Compound; Space group; System; Method; Calculated band gap [eV]
CaMgF4; Cmcm; -; vdW-DF2; 5.48
ordered K2LiAl0.5Ga0.5P2; I222; P = 2 GPa; HSE; 2.59